DFT results

transition-state theory on r²SCAN+rVV10 gives the reaction N-H* + N-Hf(NMe2)3* → (N)2Hf(NMe2)2* + HNMe2 (later ligand exchange; following N-H* + Hf(NMe2)4 → N-Hf(NMe2)3* + HNMe2; the grafted Hf is bonded to one NH and one NH2 of the surface) on β-Si3N4(0001) bearing 6.0 NH2 groups and 6.0 NH groups per nm² (1.50 nm² slab cell) (remark: this method missed its lab check on barriers; the products lie above the transition state) a log10 of the rate coefficient for crossing the barrier, in s⁻¹, at 100 °C of 5.4, a log10 of the rate coefficient for crossing the barrier, in s⁻¹, at 200 °C of 6.9, a log10 of the rate coefficient for crossing the barrier, in s⁻¹, at 300 °C of 7.9 and a log10 of the rate coefficient for crossing the barrier, in s⁻¹, at 400 °C of 8.6.
transition-state theory on HSE06-D3(BJ)//r²SCAN+rVV10 predicts that the reaction Si2H6(g) → Si2H5* + H* (dissociative adsorption) at the two atoms of one dimer (bare Si and bare Si) on clean Si(001) 2×1 (2.36 nm² slab cell) (remark: r2SCAN+rVV10 missed its lab check on barriers) has a log₁₀ of the first-order rate constant for reaction from the adsorbed state, in s⁻¹, at 1000 °C of 10.8.
transition-state theory on RPBE//r²SCAN+rVV10 predicts that the reaction O-WF5* + AlHMe2 → O-WHF4* + AlMe2F (ligand swap with a co-reactant; following O-H* + WF6 → O-WF5* + HF; the grafted W is bonded to one O of the surface) on low-cristobalite SiO2(101) with 4.9 single silanol groups per square nanometre (1.63 nm² slab cell) (remark: not checked against measurements; the products lie above the transition state) has a log₁₀ of the first-order rate constant for reaction from the adsorbed state, in s⁻¹, at 400 °C of 5.9.
transition-state theory on HSE06-D3(BJ)//r²SCAN+rVV10 predicts that the reaction H* + H* → H2(g) (recombinative desorption) at an atom of a step's edge and the lower terrace's nearest (C-H and Si-H) on hydrogen-terminated 4H-SiC (0001) with bilayer-height steps (2.62 nm² slab cell) (remark: r2SCAN+rVV10 missed its lab check on barriers) has a log10 of the rate coefficient for crossing the barrier, in s⁻¹, at 1100 °C of 0.6, a log10 of the rate coefficient for crossing the barrier, in s⁻¹, at 1350 °C of 2.9 and a log10 of the rate coefficient for crossing the barrier, in s⁻¹, at 1600 °C of 4.5.
transition-state theory on r²SCAN+rVV10 predicts that the reaction SiH3CH3(g) → SiH2CH3* + H* (dissociative adsorption) at the two atoms of one dimer (bare Si and bare Si) on clean Si(001)-2×1, with one Sb atom just under the site (2.36 nm² cell) (remark: this method missed its lab check on barriers) has a log₁₀ of the first-order rate constant for reaction from the adsorbed state, in s⁻¹, at 800 °C of 10.7 and a log₁₀ of the first-order rate constant for reaction from the adsorbed state, in s⁻¹, at 1000 °C of 10.9.
transition-state theory on HSE06-D3(BJ)//r²SCAN+rVV10 predicts that the reaction O-H* + InMe3 → O-InMe2* + CH4 (first ligand exchange) on OH-terminated α-Al2O3(0001) with a bridging-OH coverage of 15.3 per nm² (1.37 nm² slab cell) (remark: r2SCAN+rVV10 missed its lab check on barriers) has a log₁₀ of the first-order rate constant for reaction from the adsorbed state, in s⁻¹, at 400 °C of 5.5.
transition-state theory on HSE06-D3(BJ)//r²SCAN+rVV10 predicts that the reaction SiH2* → SiH* + H* (decomposition of an adsorbed fragment; the group's H moves to a surface Si atom that is bonded to its site) bridging neighbouring atoms of two dimers in one row (Ge and Ge) on otherwise uncovered silicon (001) surface with 2×1 periodicity (2.36 nm² slab cell) (remark: r2SCAN+rVV10 missed its lab check on barriers; a state with two lone dangling bonds may have a lower, spin-polarized form) has a log10 of the rate coefficient for crossing the barrier, in s⁻¹, at 400 °C of 4.9, a log10 of the rate coefficient for crossing the barrier, in s⁻¹, at 600 °C of 6.8, a log10 of the rate coefficient for crossing the barrier, in s⁻¹, at 800 °C of 8.0 and a log10 of the rate coefficient for crossing the barrier, in s⁻¹, at 1000 °C of 8.8.
transition-state theory on r²SCAN+rVV10 predicts that the reaction O-H* + InMe3 → O-InMe2* + CH4 (first ligand exchange) on hydroxylated MgO(111), with 13.1 bridging OH per nm² (periodic cell with a 0.91 nm² cross section) (remark: this method missed its lab check on barriers) has a log10 of the first-order rate constant in s⁻¹ for barrier crossing from the adsorbed state at 100 °C of 3.5, a log10 of the first-order rate constant in s⁻¹ for barrier crossing from the adsorbed state at 200 °C of 5.5, a log10 of the first-order rate constant in s⁻¹ for barrier crossing from the adsorbed state at 300 °C of 6.8 and a log10 of the first-order rate constant in s⁻¹ for barrier crossing from the adsorbed state at 400 °C of 7.7.
transition-state theory on RPBE//r²SCAN+rVV10 predicts that the etch step *Ru + *O → RuO(g) (the Ru is an adatom, and takes O from the terrace) on Ru(0001) with 1.0×10¹⁴ O/cm² on its terrace (lateral cell area of 1.01 nm²) (remark: not checked against measurements; its electronic state is in doubt; the products lie above the transition state) has a log10 of the rate coefficient for barrier crossing in s⁻¹ at 25 °C of 8.1, a log10 of the rate coefficient for barrier crossing in s⁻¹ at 250 °C of 10.3 and a log10 of the rate coefficient for barrier crossing in s⁻¹ at 600 °C of 11.5.
transition-state theory on RPBE//r²SCAN+rVV10 predicts that the reaction O-H* + GaEt3 → O-GaEt2* + C2H6 (first ligand exchange) on hydroxylated wurtzite ZnO(0001) with 5.6 bridging OH/nm² (1.08 nm² slab cell) (remark: r2SCAN+rVV10 missed its lab check on barriers; the polar slab has an unscreened field) has a log k (base 10, s⁻¹) relative to an intermediate as the starting state, T = 100 °C of 0.0, a log k (base 10, s⁻¹) relative to an intermediate as the starting state, T = 200 °C of 2.7, a log k (base 10, s⁻¹) relative to an intermediate as the starting state, T = 300 °C of 4.4 and a log k (base 10, s⁻¹) relative to an intermediate as the starting state, T = 400 °C of 5.6.
transition-state theory on rev-vdW-DF2//r²SCAN+rVV10 predicts that the reaction O-H* + O-Hf(NEt2)3* → (O)2Hf(NEt2)2* + HNEt2 (later ligand exchange; following O-H* + Hf(NEt2)4 → O-Hf(NEt2)3* + HNEt2; the grafted Hf is bonded to two O of the surface) on hydroxylated (-111) surface of monoclinic HfO2, bearing 2.3 terminal and 2.3 bridging OH groups per square nanometre (1.31 nm² slab cell) (remark: r2SCAN+rVV10 missed its lab check on barriers; a higher saddle may lie on the way; the products lie above the transition state) has a log10 of the rate coefficient for crossing the barrier, in s⁻¹, at 100 °C of 6.5, a log10 of the rate coefficient for crossing the barrier, in s⁻¹, at 200 °C of 7.9, a log10 of the rate coefficient for crossing the barrier, in s⁻¹, at 300 °C of 8.8 and a log10 of the rate coefficient for crossing the barrier, in s⁻¹, at 400 °C of 9.4.
transition-state theory on r²SCAN+rVV10 gives the reaction CH3* + H* → CH4(g) (recombinative desorption) at two neighbouring top atoms (Ga-CH3 and Ga-H) on H/GaN(0001), with the reaction site excluded from the H coverage (0.75 ML H coverage, 1.05 nm² surface cell) (remark: this method missed its lab check on barriers) a log10 of the rate coefficient for crossing the barrier, in s⁻¹, at 700 °C of 0.1, a log10 of the rate coefficient for crossing the barrier, in s⁻¹, at 900 °C of 2.3 and a log10 of the rate coefficient for crossing the barrier, in s⁻¹, at 1100 °C of 3.9.
transition-state theory on HSE06-D3(BJ)//r²SCAN+rVV10 gives the reaction O-H* + GaEt3 → O-GaEt2* + C2H6 (first ligand exchange) on hydroxylated rutile SnO2(110) with 4.7 on-top OH and 4.7 bridging OH per square nanometre (1.29 nm² slab cell) (remark: r2SCAN+rVV10 missed its lab check on barriers; other bonds change too; sensitive to the slab's thickness) a log₁₀ of the first-order rate constant for reaction from the adsorbed state, in s⁻¹, at 100 °C of 7.8, a log₁₀ of the first-order rate constant for reaction from the adsorbed state, in s⁻¹, at 200 °C of 8.8, a log₁₀ of the first-order rate constant for reaction from the adsorbed state, in s⁻¹, at 300 °C of 9.5 and a log₁₀ of the first-order rate constant for reaction from the adsorbed state, in s⁻¹, at 400 °C of 10.0.
transition-state theory on RPBE//r²SCAN+rVV10 gives the reaction H2O(g) → OH* + H* (dissociative adsorption; OH goes to the In rest atom and H to the In adatom) at an adatom and the nearest rest atom (bare In and bare In) on clean InN(0001)-(2×2) with In adatoms (1.30 nm² slab cell) (remark: r2SCAN+rVV10 missed its lab check on barriers) a log₁₀ of the first-order rate constant for reaction from the adsorbed state, in s⁻¹, at 400 °C of 6.8, a log₁₀ of the first-order rate constant for reaction from the adsorbed state, in s⁻¹, at 550 °C of 7.9 and a log₁₀ of the first-order rate constant for reaction from the adsorbed state, in s⁻¹, at 700 °C of 8.6.
transition-state theory on RPBE//r²SCAN+rVV10 gives the reaction In (second layer) + Si (top layer) → In (top layer) + Si (second layer) (direct exchange between the top two layers; the two bonded atoms swap places directly, with no adatom or vacancy to help) on clean Si(001) 2×1 (2.36 nm² slab cell) (remark: not checked against measurements; the surface rearranged as it relaxed) a log10 of the rate coefficient for crossing the barrier, in s⁻¹, at 400 °C of 8.1, a log10 of the rate coefficient for crossing the barrier, in s⁻¹, at 600 °C of 9.3, a log10 of the rate coefficient for crossing the barrier, in s⁻¹, at 800 °C of 10.1 and a log10 of the rate coefficient for crossing the barrier, in s⁻¹, at 1000 °C of 10.6.
transition-state theory on r²SCAN+rVV10 gives the etch step (*Ge)(*GeH)2GeH + HF(g) + NH3(g) → (*Ge)(*GeH)2GeF + H2(g) + NH3(g) (HF replacing H, with NH3 as the proton's relay) on Ge(110), with one H on each top Ge atom (1.36 nm² cell) (remark: this method missed its lab check on barriers) a base-10 logarithm of the first-order rate constant in s⁻¹ for reaction of the adsorbed reactant at 25 °C of -9.4, a base-10 logarithm of the first-order rate constant in s⁻¹ for reaction of the adsorbed reactant at 250 °C of -0.4 and a base-10 logarithm of the first-order rate constant in s⁻¹ for reaction of the adsorbed reactant at 600 °C of 4.4.
transition-state theory on r²SCAN+rVV10 gives the etch step *PtCl3 + *Cl → PtCl4(g) (the Pt is an adatom, and takes Cl from the terrace) on Pt(111) with 0.9 Cl per nm² on its terrace (1.07 nm² cell) (remark: not checked against measurements; its electronic state is in doubt; the products lie above the transition state) a log10 of the rate coefficient for barrier crossing in s⁻¹ at 25 °C of 3.3, a log10 of the rate coefficient for barrier crossing in s⁻¹ at 250 °C of 7.3 and a log10 of the rate coefficient for barrier crossing in s⁻¹ at 600 °C of 9.5.
transition-state theory on rev-vdW-DF2//r²SCAN+rVV10 predicts that the reaction O-H* + BCl3 → O-BCl2* + HCl (first ligand exchange) on hydroxylated monoclinic ZrO2(-111) surface with a bridging OH density of 4.5 nm⁻² (1.33 nm² slab cell) (remark: r2SCAN+rVV10 missed its lab check on barriers) has a log₁₀ of the first-order rate constant for reaction from the adsorbed state, in s⁻¹, at 100 °C of -2.0, a log₁₀ of the first-order rate constant for reaction from the adsorbed state, in s⁻¹, at 200 °C of 1.0, a log₁₀ of the first-order rate constant for reaction from the adsorbed state, in s⁻¹, at 300 °C of 3.0 and a log₁₀ of the first-order rate constant for reaction from the adsorbed state, in s⁻¹, at 400 °C of 4.4.
transition-state theory on r²SCAN+rVV10 gives the reaction C (second layer) + Ge (top layer) → C (top layer) + Ge (second layer) (direct exchange between the top two layers; the two bonded atoms swap places directly, with no adatom or vacancy to help) on hydrogen-terminated Ge(001)-2×1 surface (2.56 nm² slab cell) (remark: not checked against measurements; a structure isn't fully relaxed; the path was followed in a higher electronic state) a log10 of the rate coefficient for crossing the barrier, in s⁻¹, at 300 °C of -9.5, a log10 of the rate coefficient for crossing the barrier, in s⁻¹, at 400 °C of -6.0 and a log10 of the rate coefficient for crossing the barrier, in s⁻¹, at 500 °C of -3.5.
transition-state theory on HSE06-D3(BJ)//r²SCAN+rVV10 gives the reaction SiH2Cl* → SiH2* + Cl* (decomposition of an adsorbed fragment; the group's Cl moves to a surface Si atom that is three or more bonds from its site, and its Si atom bonds to a surface Si atom that is two bonds from its site) at the two atoms of one dimer (Si-SiH2Cl and Si-Cl) on otherwise clean Si(001)-2×1, with one P atom just under the site (2.36 nm² cell) (remark: r2SCAN+rVV10 missed its lab check on barriers; a state with two lone dangling bonds may have a lower, spin-polarized form) a log10 of the rate coefficient for crossing the barrier, in s⁻¹, at 400 °C of 8.6, a log10 of the rate coefficient for crossing the barrier, in s⁻¹, at 600 °C of 9.4, a log10 of the rate coefficient for crossing the barrier, in s⁻¹, at 800 °C of 9.9 and a log10 of the rate coefficient for crossing the barrier, in s⁻¹, at 1000 °C of 10.3.
transition-state theory on RPBE//r²SCAN+rVV10 predicts that the reaction P (adatom) + Sb (top layer) → P (top layer) + Sb (adatom) (an adatom's exchange into the top layer) on unpassivated clean GaSb(110) surface (1.58 nm² slab cell) (remark: not checked against measurements; a lower path may exist) has a log10 of the rate coefficient for crossing the barrier, in s⁻¹, at 400 °C of 7.2, a log10 of the rate coefficient for crossing the barrier, in s⁻¹, at 550 °C of 8.2 and a log10 of the rate coefficient for crossing the barrier, in s⁻¹, at 700 °C of 8.9.
transition-state theory on RPBE//r²SCAN+rVV10 predicts that the reaction aniline → NHPh* + H* (dissociative adsorption) on clean Mo(110) (1.12 nm² slab cell) (remark: r2SCAN+rVV10 missed its lab check on barriers) has a log₁₀ of the first-order rate constant for reaction from the adsorbed state, in s⁻¹, at 100 °C of 4.0, a log₁₀ of the first-order rate constant for reaction from the adsorbed state, in s⁻¹, at 200 °C of 5.9, a log₁₀ of the first-order rate constant for reaction from the adsorbed state, in s⁻¹, at 300 °C of 7.2 and a log₁₀ of the first-order rate constant for reaction from the adsorbed state, in s⁻¹, at 400 °C of 8.1.
transition-state theory on rev-vdW-DF2//r²SCAN+rVV10 gives the reaction Cl* + H* → HCl (ligand's removal by adsorbed hydrogen; following HCl → Cl* + H*) on clean Ir(111) (1.02 nm² slab cell) (remark: not checked against measurements; the products lie above the transition state) a log10 of the rate coefficient for crossing the barrier, in s⁻¹, at 100 °C of -0.4, a log10 of the rate coefficient for crossing the barrier, in s⁻¹, at 200 °C of 2.5, a log10 of the rate coefficient for crossing the barrier, in s⁻¹, at 300 °C of 4.4 and a log10 of the rate coefficient for crossing the barrier, in s⁻¹, at 400 °C of 5.8.
transition-state theory on HSE06-D3(BJ)//r²SCAN+rVV10 gives the etch step *AlF + *NH + HF(g) + H2O(g) → *AlF-F + *NH-H + H2O(g) (HF splitting its H-F bond over AlF and NH, with H2O as the proton's relay) on AlN(10-10) with all outermost Al and N atoms singly capped by F and H respectively (periodic slab with a lateral area of 0.93 nm²) (remark: not checked against measurements; the products lie above the transition state) a base-10 logarithm of the first-order rate constant in s⁻¹ for reaction of the adsorbed reactant at 25 °C of -15.6, a base-10 logarithm of the first-order rate constant in s⁻¹ for reaction of the adsorbed reactant at 250 °C of -4.2 and a base-10 logarithm of the first-order rate constant in s⁻¹ for reaction of the adsorbed reactant at 600 °C of 1.9.